{"formula": "reaction Ru(PhEt)(chd)* + O* → Ru(PhEt)* + cyclo[CH(O)CH2CH2CHCHCH]* on Ru(0001) precovered with 7.5 O per nm²", "case": "1.59 nm² cell, PhEt: ethylbenzene, chd: 1,3-cyclohexadiene", "xc": "RPBE//rev-vdW-DF2", "remark": "the clean surface's value is doubtful; only an estimate, as no saddle converged; the clean surface's cell may differ in width; it binds differently on the clean surface", "energy of the transition state less that on the clean surface, both relative to the gas [eV]": 1.47}
{"formula": "dissociation of adsorbed HI into adsorbed H and I on Mo(110) with 10.7 preadsorbed O atoms per nm²", "case": "lateral cell area: 1.12 nm²", "xc": "rev-vdW-DF2", "remark": "this method missed its lab check on clean surfaces' barriers; the layer has a lower arrangement that the search missed; the saddle is mainly another motion than the bond's breaking; the clean surface's value is doubtful", "energy of the transition state less that on the clean surface, both relative to the gas [eV]": 0.35}